Task: estimate the DFT (r2SCAN) result for FrNaHgF6 (francium sodium mercury fluoride) in #149.
Answer: average Bader volume per Fr atom 42.3 Å^3, average Bader volume per Na atom 8.4 Å^3, average Bader volume per Hg atom 14.3 Å^3 and average Bader volume per F atom 18.0 Å^3

Task: estimate the r²SCAN+rVV10 result for NpOF3 in C2/m.
Answer: abs(m_spin) on Np (SOC) 1.48 Bohr magnetons and total spin magnetization with SOC 1.85 μB per formula unit

Task: estimate the DFT (r2SCAN) result for K2Pt3PuO12 (potassium platinum plutonium oxide) in #166.
Answer: net magnetization 0.1 Bohr magnetons per atom

Q: What does DFT (r2SCAN) give for Ag2CdPuO6 in R-3?
A: The abs(m_spin) on Ag (SOC) is 0.14 Bohr magnetons, the abs(m_spin) on Pu (SOC) is 1.04 Bohr magnetons and the total spin magnetization with SOC is 1.85 μB per formula unit.

Q: What does DFT (r2SCAN) give for the Y-Rh-Au compound Y5RhAu2 in #55?
A: The average Bader volume per Y atom is 17.7 Å^3, the average Bader volume per Rh atom is 37.8 Å^3 and the average Bader volume per Au atom is 37.8 Å^3.

Task: estimate the r²SCAN+rVV10 result for Rb2NaLiSe2 (rubidium sodium lithium selenide) in #72.
Answer: energy spacing of the two uppermost valence bands 0.00 eV

Task: estimate the r²SCAN+rVV10 result for ZnIn3AsTe4 in P1.
Answer: electron effective mass in a direction tilted 8 degrees from the perpendicular to the ab plane 0.12 m0 and conduction-band effective mass normal to that direction 0.11 m0

Q: What does r²SCAN+U give for Rb5Np2Cl12 (rubidium neptunium chloride) in #2?
A: The net magnetization is 0.4 Bohr magnetons per atom.